monoclinic Hf2Ti4NiSb (#6), +1.6% (100) biaxial strain
functional: HSE06
electronic density of states near the Fermi level (within about 0.2 eV): 0.666 states/eV per atom
ΔE vs. the undeformed cell: 6.321 meV atom⁻¹
average in-plane stress (tensile positive): 3.507 GPa

rutile VO2, under +3.38% shear between [110] and [001]
functional: PBEsol
electronic density of states near the Fermi level (within about 0.2 eV): 0.510 states/eV per atom
spin polarization around the Fermi energy: 81.66 %
largest single-site spin moment (m_max): 0.864 μB
ΔE vs. the undeformed cell: 4.640 meV atom⁻¹
shearing stress: 4.538 GPa